Calculated properties

compound & symmetry & system & method & remark & substitution energy [eV] \\
\hline
HfSnO4 & Pmmm & lanthanum replacing hafnium (La_Hf) (site 2 of 2), 1 in 4 & r2SCAN & doubtful & 4.7 \\
Ni3CuAl4 & Im-3m & Cd substituting for Al, 1 in 16 & r2SCAN & doubtful & 1.6 \\
NaHf2N3 & P-3m1 & silver replacing sodium (Ag_Na), 1 in 4 & PET-OMAD-S (machine-learned potential) & - & 2.3 \\
NbSn5 & Pmma & V substituting for Nb, 1 in 4 & HSE06 & - & 0.6 \\
tetragonal SiS2 & I-42d & germanium replacing silicon (Ge_Si), 1 in 16 & PET-OMat-S (machine-learned potential) & - & 0.9 \\
SrZn5 & P6/mmm & indium replacing zinc (In_Zn) (6-fold site), 1 in 30 & PET-OMat-S (machine-learned potential) & - & 0.3 \\
LaCu2Sb2Se2O4 & Fmmm & cadmium replacing copper (Cd_Cu), 1 in 6 & rev-vdW-DF2 & doubtful: it includes the strain energy of another functional's geometry & -0.4 \\
CaMg6Cu6 & C2/m & zinc replacing copper (Zn_Cu) (site 2 of 2), 1 in 12 & LDA & doubtful: it includes the strain energy of another functional's geometry & -0.2 \\